First-principles data

* RbHS (Cmcm): RS-DDH calculated smallest direct gap 5.666 eV
* Cd$_2$ZnO$_3$ (Cc), at 2.5 GPa: HSE06 calculated smallest direct gap 1.282 eV
* Rb$_4$ClBr$_3$ (Pm$\bar{3}$m), +2.4% uniaxial strain along [110]: DD-RSH-CAM calculated smallest direct gap 7.837 eV
* LaNbSe4 (P2/c): r2SCAN calculated smallest direct gap 0.912 eV